non-crystalline Ga-Zn oxide of metal composition Ga:Zn = 2:1, Ga atom (bonded to 4 O; 2.45 Å from the defect) at an O vacancy (charge +2; the missing O was bonded to 2 Ga and 2 Zn; nearest metals Ga at 2.2 Å, Zn at 2.4 Å, Ga at 2.4 Å, Zn at 2.7 Å and Zn at 2.8 Å) by HSE06 on r2SCAN geometries (remark: such values missed their lab check; a learned potential made the glass; the sign means little, as η is near 1) -> NQCC C_Q for Ga-71 -37.4 MHz
the first intermediate in the aqueous cleavage of the Si-N bond of SiF3-NHSiF3 (a cluster model of silicon nitride) by OH⁻, 3 further explicit waters, etchant at 1 mol/L, associative path; at this point: adduct by ωB97M-V/SMD//B3LYP-D4 -> Wiberg bond index of the Si–N bond to the leaving group 0.68, IAO charge on the central Si atom 1.97 e, IAO charge on the leaving N -1.22 e, Si-O Wiberg bond order (new bond) 0.71
a-InGaZnO4 obtained at a quenching rate of 270 K ps⁻¹, Ga atom (neighbours O at 1.83, 1.85, 1.85 and 1.87 Å; nearest metal Ga at 3.02 Å; 2.35 Å from the defect) at interstitial H (charge +1; as a hydroxyl; nearest metals Ga at 2.4 Å, Zn at 2.5 Å, Ga at 3.2 Å, Ga at 3.3 Å and In at 3.4 Å) by r²SCAN (remark: not checked against measurements; a learned potential made the glass; without the cell's charged background, about 0.2 eV higher per unit of positive charge; with the core hole its sign may differ) -> initial-state ΔBE(Ga 1s) vs. the Ga mean in the defect-free film 0.44 eV, ΔE_B(Ga 1s, initial state) with respect to the same site in the defect-free cell 0.48 eV
non-crystalline Ga-Zn oxide of metal composition Ga:Zn = 1:5, Zn atom (bonded to 5 O; to 4 O without the defect; 3.73 Å from the defect) at an O vacancy holding two H (charge 0; as two H on metals; the missing O was bonded to 1 Ga and 3 Zn; nearest metals Ga at 1.6 Å, Zn at 2.1 Å, Zn at 2.2 Å, Zn at 3.0 Å and Zn at 3.5 Å) by r²SCAN (remark: not checked against measurements; a learned potential made the glass; includes a lasting rearrangement of the glass; with the core hole its sign may differ) -> initial-state ΔBE(Zn 1s) vs. the Zn mean in the defect-free film -0.27 eV, ΔE_B(Zn 1s, initial state) with respect to the same site in the defect-free cell -0.31 eV
non-crystalline In-Zn oxide of metal composition In:Zn = 2:1, 24 Zn atoms, defect-free, melt-quenched sample 6 by r²SCAN (remark: such values missed their lab check; a learned potential made the glass) -> ⁶⁷Zn C_Q magnitude averaged over all sites 21.9 MHz, mean abs(C_Q) of ⁶⁷Zn (19 sites, Zn–O CN = 4) 21.2 MHz, mean abs(C_Q) of ⁶⁷Zn (4 sites, Zn–O CN = 5) 18.3 MHz
additional yttrium atom in the amorphous Si2N2O matrix, q = +1, mean over supercells by r²SCAN (remark: a learned potential made the glass) -> Bader charge of Y at the transition state of migration 2.12 e, M_tot at the migration TS 0.0 μB, shortest interatomic distance to Y at the migration transition state 2.13 angstrom, strain energy of the glass at the transition state of migration 7.64 eV
ZrN [Fm-3m], free-standing 2.29 nm thick (100) film, 10-monolayer film, J ∥ [001], 300 K by r²SCAN (remark: not checked against measurements) -> ballistic electrical conductance per unit width with a rigid -0.2 eV shift of the Fermi level 26.9 G₀/nm, ballistic electrical conductance per unit width with a rigid -0.1 eV shift of the Fermi level 27.6 G₀/nm, ballistic electrical conductance per unit width with a rigid +0.1 eV shift of the Fermi level 29.3 G₀/nm, ballistic electrical conductance per unit width with a rigid +0.2 eV shift of the Fermi level 29.2 G₀/nm
H-free amorphous silicon oxycarbide with 9 at.% C (Si42C10O64 model), reaction Si-O + CH3OH → Si-OCH3 + H-O of one molecule with one Si-O bond, 3-bond average, typical sites by PBE0-D3(BJ) on r2SCAN+rVV10 geometries (remark: the same calculation in r2SCAN+rVV10 missed its lab check on reaction energies; the glass is a bond-switching model) -> reaction energy ΔE referenced to the isolated molecule and the bare glass, negative if favorable 0.59 eV